Q: What does DFT (PBEsol) give for trisodium phosphate (Pmn2_1, no. 31)?
A: The cell volume per atom is 13.7 A^3/atom.

Task: estimate the r2SCAN+rVV10 result for Ca2MgBi2 (Pm, no. 6).
Answer: calculated density 5.66 g cm⁻³, energy relative to competing phases 18 meV/atom and cohesive energy of the solid 3.15 eV per atom

Q: What does hybrid DFT (HSE06) give for SrLaZrTaO4N2 (Pc)?
A: The static k value is 61.8.

Task: estimate the r2SCAN+rVV10, under hydrostatic pressure result for inverse perovskite strontium lithium hydride (Pm-3m, no. 221).
Answer: bulk modulus B under hydrostatic conditions 46 GPa